{"formula": "Al4CoRh3", "sg": "P4/mmm", "case": "lead substitutional on aluminum (8-fold site), 1 in 16", "xc": "r²SCAN", "remark": "doubtful", "net spin magnetization integrated over the cell [μB]": 3.004}
{"formula": "monoclinic Ba2CuO7Si2", "case": "neutral barium vacancy, 24-atom cell", "xc": "r²SCAN", "net spin magnetization integrated over the cell [μB]": 0.000, "highest spin magnetic moment among all atomic sites [μB]": 0.000}
{"formula": "CdHgSeTe", "sg": "P3m1", "case": "chlorine substitutional on selenium (site 1 of 3), 1 in 9", "xc": "PBEsol", "remark": "doubtful: the moment doesn't fit the electron count, so bands are partly filled on this k-mesh", "net spin magnetization integrated over the cell [μB]": 0.504, "highest spin magnetic moment among all atomic sites [μB]": 0.039}
{"formula": "AlN8ScY6", "sg": "P2/m", "case": "neutral yttrium vacancy (site 1 of 4), 32-atom cell", "xc": "DSH", "remark": "doubtful", "net spin magnetization integrated over the cell [μB]": 3}
{"formula": "GeS2", "sg": "P4_2/nmc", "case": "ruthenium substitutional on germanium, 1 in 8", "xc": "mBEEF", "net spin magnetization integrated over the cell [μB]": 2, "highest spin magnetic moment among all atomic sites [μB]": 0.976}
{"formula": "ordered Si0.5Ge0.5", "sg": "R3", "case": "neutral germanium vacancy (site 1 of 4), 48-atom cell", "xc": "LDA", "remark": "doubtful", "net spin magnetization integrated over the cell [μB]": 0.000, "highest spin magnetic moment among all atomic sites [μB]": 0.000}
{"formula": "AlIn6Sb7", "sg": "Cm", "case": "lead substitutional on indium (site 4 of 6), 1 in 18", "xc": "BEEF-vdW", "remark": "doubtful", "net spin magnetization integrated over the cell [μB]": 0.370, "highest spin magnetic moment among all atomic sites [μB]": 0.030}
{"formula": "ordered Mg0.25Cd0.75Po", "sg": "I-42m", "case": "silver substitutional on magnesium, 1 in 4", "xc": "TPSS", "remark": "doubtful", "net spin magnetization integrated over the cell [μB]": 0.250, "highest spin magnetic moment among all atomic sites [μB]": 0.030}
{"formula": "Al5Ga2InN8", "sg": "P-4m2", "case": "neutral gallium vacancy, 32-atom cell", "xc": "PBEsol", "net spin magnetization integrated over the cell [μB]": 3, "highest spin magnetic moment among all atomic sites [μB]": 0.490}
{"formula": "GeHfO3", "sg": "R3m", "case": "tantalum substitutional on hafnium, 1 in 9", "xc": "rev-vdW-DF2", "net spin magnetization integrated over the cell [μB]": 0.999, "highest spin magnetic moment among all atomic sites [μB]": 0.500}
{"formula": "rutile SnO2", "sg": "P42/mnm", "case": "Na substituting for Sn, 12.5% Na", "xc": "Hartree-Fock", "net spin magnetization integrated over the cell [μB]": 3, "highest spin magnetic moment among all atomic sites [μB]": 0.578}
{"formula": "ordered In2S1.5Se1.5", "sg": "Cm", "case": "neutral indium vacancy (site 4 of 4), 30-atom cell", "xc": "r²SCAN+D4", "net spin magnetization integrated over the cell [μB]": 1, "highest spin magnetic moment among all atomic sites [μB]": 0.402}
{"formula": "HfSiO4", "sg": "I41/amd", "case": "V substituting for Hf, 12.5% V", "xc": "r²SCAN+D3(BJ)-ATM", "net spin magnetization integrated over the cell [μB]": 1, "highest spin magnetic moment among all atomic sites [μB]": 0.962}
{"formula": "CaAs2", "sg": "Pnma", "case": "Ge substituting for As (7-fold site), 1 in 16", "xc": "LDA", "remark": "doubtful", "net spin magnetization integrated over the cell [μB]": 0.243, "highest spin magnetic moment among all atomic sites [μB]": 0.026}
{"formula": "A-Gd2O3", "case": "carbon substitutional on oxygen (6-fold site), 1 in 18", "xc": "PBEsol", "net spin magnetization integrated over the cell [μB]": 86, "highest spin magnetic moment among all atomic sites [μB]": 6.799}
{"formula": "F2I2O6Sn", "case": "phosphorus substitutional on oxygen (site 1 of 3) in a sheet, 1 in 18", "xc": "WC", "net spin magnetization integrated over the cell [μB]": 1, "highest spin magnetic moment among all atomic sites [μB]": 0.802}